{"formula": "α-cristobalite SiO2(101) with a single-silanol density of 4.9 nm⁻²", "case": "band of the Si-O stretch of OH bonded to Hf and Si (mixed with the motion of the slab's own bonds; one mode per cell) at the reacting site before the step O-HfCl3* + H2O → O-HfCl2(OH)* + HCl (earlier: HfCl4 binds at O-H and loses Cl as HCl), slab model with a cell area of 1.6 nm²", "xc": "DFT-PBEsol", "remark": "such values missed their lab check in r2SCAN+rVV10; less sure, as it couples to atoms that were held", "harmonic wavenumber [cm-1]": 807}
{"formula": "clean Si(001)-(2×1) surface", "case": "band of the scissor of PH2 bonded to Ge (one mode per cell) at the reacting site after the step PH3(g) → PH2* + H* (at the two atoms of one dimer (bare Ge and bare Ge)), slab model with a cell area of 2.4 nm²", "xc": "DFT-PBEsol", "remark": "the product may have lower forms", "harmonic wavenumber [cm-1]": 1029}